{"formula": "SiH4 on α-cristobalite SiO2(101) with 4.9 OCH3/nm²", "case": "adsorbed as the whole molecule, 0.61 per square nanometre", "xc": "CCSD(T)-corrected RPA+rSE//r²SCAN+rVV10", "remark": "not checked against measurements", "energy of adsorption, negative when adsorption is favorable [eV]": -0.24}
{"formula": "CO adsorbed on Si(100)-(2×1), with one H on each dimer atom", "case": "coverage 0.85 per nm², intact", "xc": "HSE06-D3//r²SCAN+rVV10", "remark": "not checked against measurements; at best metastable, as a reacted form is lower in r2SCAN+rVV10", "energy of adsorption, negative when adsorption is favorable [eV]": -0.20}
{"formula": "CH2 adsorbate on a fluorinated α-Al2O3(0001) slab, 15.3 bridging F atoms/nm²", "case": "adsorbed as the whole molecule, 0.73 per square nanometre", "xc": "ωB97M-V//r²SCAN+rVV10", "remark": "not checked against measurements; at best metastable, as a reacted form is lower in r2SCAN+rVV10; a bond of the surface opens", "energy of adsorption, negative when adsorption is favorable [eV]": -0.47}